| crystal | symmetry | system | functional | result |
|---|---|---|---|---|
| TbAg(C2O4)(SO4)·H2O | C2/m | - | r2SCAN+rVV10 | volume per atom 11.8 A^3/atom |
| AuN2Te | P-1 | - | HSE06 + SOC | intrinsic carrier density at 600 K 4e+15 cm⁻³; intrinsic carrier density at 900 K 2.5e+17 cm⁻³ |
| Ba2ZnSbN | P21/m | - | HSE06 + SOC | intrinsic conductivity normalised by the relaxation time τ at 600 K 0.0011 ×10¹⁸ per Ω m s; intrinsic conductivity normalised by the relaxation time τ at 900 K 0.043 ×10¹⁸ per Ω m s |
| CaFS2Sc | P4/nmm | evaluated at temperature T = 600 K | r2SCAN meta-GGA | median mean free path of heat carriers 6.6 nm; v_median of heat-carrying phonons 3.2 km/s; median τ_ph (heat carriers) 1.9 ps |